Q: What does DFT (PBEsol) give for Ge1 O14 Sc4 Si3 (space group R-3m)?
A: The atomic volume is 9.4 Å³ per atom.

Q: What does optB88-vdW give for a (100)-oriented Ca2 In1 Pt2 surface (space group C2/c) (4.8 Å thick)?
A: The E_vac − EF is 3.30 eV.

Task: estimate the HSE06 hybrid DFT result for Al5 Co1 Pd4 (space group P4/mmm).
Answer: N(E) within ~0.2 eV of EF 0.262 states/eV per atom, spin polarization near the Fermi level -10.94 % and max. atomic spin moment ms 1.469 μ_B

Q: What does DFT (PBEsol) give for the (001) surface of FeB-type LaSi (space group Pnma) (12.0 Å film)?
A: The E_vac − EF is 3.20 eV.

Q: What does r2SCAN meta-GGA give for Cu1 Hf2 Si4 (space group Cmcm)?
A: The N(E) within ~0.4 eV of EF is 0.240 states/eV per atom.

Q: What does PBEsol+DMFT give for O4 V1 W1 (space group I41md)?
A: The largest long-lived d-shell local moment in the paramagnetic state is 0.427 μ_B, the instantaneous d-shell moment (maximum over sites) is 1.601 μ_B and the quasiparticle mass enhancement 1/Z is 1.410.

Q: What does r2SCAN+rVV10 give for a neutral arsenic monovacancy (site 3 of 6) in Al3 As6 In4 Sb1 (space group Cm) (calculated in a cell of 42 atoms) (remark: doubtful: the moment doesn't fit the electron count, so bands are partly filled on this k-mesh)?
A: The net spin magnetic moment per cell is 0.874 μ_B and the max. atomic spin moment ms is 0.095 μ_B.

Q: What does rVV10 give for a neutral tellurium monovacancy (site 3 of 5) in Pd3 Te10 Zr2 (space group P-1) (calculated in a cell of 30 atoms)?
A: The N(E) within ~0.4 eV of EF is 0.435 states/eV per atom.

Q: What does DFT (PBEsol) give for a (100)-oriented Pd3 Rh1 surface (space group I4/mmm) (7.7 Å thick)?
A: The net spin moment is 0.00 μ_B/atom.

Task: estimate the r2SCAN meta-GGA result for neutral indium on the gallium site (site 1 of 4) in Al3 Ga4 In1 N8 (space group P3m1) (48-atom host supercell, chemical potentials taken from the elemental phases).
Answer: defect formation energy 1.53 eV

Q: What does DFT-LDA give for bismuth substituting for zinc in LN-type ZnSnO3 (sublattice concentration 1/8) (remark: doubtful: it includes the strain energy of another functional's geometry)?
A: The substitution energy E_sub is 2.74 eV.

Task: estimate the HSE06 hybrid DFT result for Fe1 Pt2 Zr5 (space group Pbam).
Answer: N(E) within ~0.4 eV of EF 0.624 states/eV per atom

Q: What does HSE06 hybrid DFT give for ordered Mg0.2Cd0.8Se (space group Cm)?
A: The formation energy is -0.90 eV/atom.

Q: What does DFT (PBEsol) give for a neutral vanadium monovacancy in Pd1 V2 (space group Fd-3m) (calculated in a cell of 24 atoms) (remark: doubtful: the average over energy may be far from the value at the Fermi level itself, and can even change the other way)?
A: The N(E) within ~0.4 eV of EF is 1.014 states/eV per atom.

Task: estimate the r2SCAN meta-GGA result for Al3 Ga3 Ti4 Zn2 (space group Cm).
Answer: theoretical density 5.524 g/cm3, average nearest-neighbor distance ⟨dNN⟩ 2.695 angstrom, lattice parameter along the a axis 7.642 angstrom, b-axis lattice constant 8.005 angstrom, cell parameter along the c axis 6.312 angstrom and β angle of the conventional unit cell 107.6 °

Q: What does DFT (PBEsol) give for the (010) surface of Cs2PdTe2 (space group Immm) (16.4 Å film)?
A: The ionization energy is 3.90 eV.

Task: estimate the WC result for a (110)-oriented Au1 Ga1 Sr4 surface (space group P4/mmm) (5.4 Å thick).
Answer: E_vac − EF 1.50 eV

Q: What does HSE06 hybrid DFT give for Al2 As3 Cd3 Ga1 Se3 (space group Cm)?
A: The direction-averaged hole mass mh (harmonic mean) is 0.223 m_e and the mixing energy relative to CdAlAsSe and CdGaAsSe in the R3m structure is 0.947 meV per atom.

Q: What does DFT (PBEsol) give for cubic Zr2C (space group Fd-3m)?
A: The atomic volume is 16.9 Å³ per atom.

Task: estimate the DFT (PBEsol) result for a (110) film of Al1 Cu4 (approximately 12 Å thick, {210} in cubic notation, with iridium replacing the outermost copper).
Answer: average nearest-neighbor distance ⟨dNN⟩ 2.479 angstrom, distance between the outermost atomic planes 11.08 angstrom and nearest-neighbour separation between a substitutional atom and the host film 2.417 angstrom

Task: estimate the HSE06 hybrid DFT result for a (100)-oriented Ag2 Al2 La1 surface (space group I4/mmm) (4.5 Å thick) (remark: doubtful: it includes the strain energy of another functional's geometry).
Answer: surface energy 1.16 J m-2

Q: What does DFT (PBEsol) give for Cu4 Ni3 (space group C2/m)?
A: The formation energy is 0.01 eV/atom.

Q: What does DFT (PBEsol) give for a neutral arsenic monovacancy (next to 1 Al and 3 Ga) in Al5 As4 Ga3 P4 (space group R3m) (48-atom host supercell, chemical potentials taken from the elemental phases)?
A: The defect formation energy is 3.17 eV.

Q: What does r2SCAN meta-GGA give for Al5 Cd1 Ga5 O16 (space group Cm)?
A: The lattice parameter along the a axis is 10.09 angstrom, the b-axis lattice constant is 5.836 angstrom, the cell parameter along the c axis is 9.855 angstrom and the β angle of the conventional unit cell is 109.8 °.

Q: What does r2SCAN meta-GGA give for Ba4O3 (space group P-43m)?
A: The lattice parameter along the a axis is 6.058 angstrom, the theoretical density is 4.460 g/cm3, the average nearest-neighbor distance ⟨dNN⟩ is 2.567 angstrom and the average distance d_avg from Ba to the 3 nearest atoms is 2.567 angstrom.

Q: What does B1WC give for a neutral selenium monovacancy (site 2 of 2) in Mo3 S4 Se2 Te2 W1 (space group P3m1) (calculated in a cell of 36 atoms)?
A: The calculated largest energy gap near the Fermi level is 0.422 eV and the calculated energy gap between occupied and unoccupied states is 0.422 eV.

Task: estimate the DFT-LDA result for Fe3 Ga4 Mn4 Ni4 Ru1 (space group P-43m).
Answer: atomic volume 11.3 Å³ per atom

Task: estimate the HSE06 hybrid DFT result for C5 Hf4 Nb1 (space group R-3m).
Answer: N(E) within ~0.4 eV of EF 0.161 states/eV per atom

Task: estimate the r2SCAN+D3(BJ)-ATM result for a neutral hydrogen interstitial defect in Be1 Hg3 S4 (space group Cm) (32-atom host supercell, chemical potentials taken from the elemental phases).
Answer: defect formation energy 1.01 eV

Q: What does r2SCAN meta-GGA give for nitrogen substituting for oxygen in Cu6 Mo1 O8 (space group Pm-3) (sublattice concentration 1/16) (remark: doubtful: the cells may be in different spin or electronic states, so their differences needn't come from the stated change)?
A: The N(E) within ~0.4 eV of EF is 0.254 states/eV per atom, the spin polarization near the Fermi level is -8.30 % and the net spin magnetic moment per cell is 6.999 μ_B.

Q: What does HSE06 hybrid DFT give for a (001)-oriented Ba2 Ca1 S3 surface (space group Immm) (13.0 Å thick)?
A: The CBM depth below vacuum is 1.12 eV.

Task: estimate the DFT (PBEsol) result for a (010)-oriented Pd1 Pt1 Si1 surface (space group Amm2) (9.3 Å thick).
Answer: calculated energy gap 0.00 eV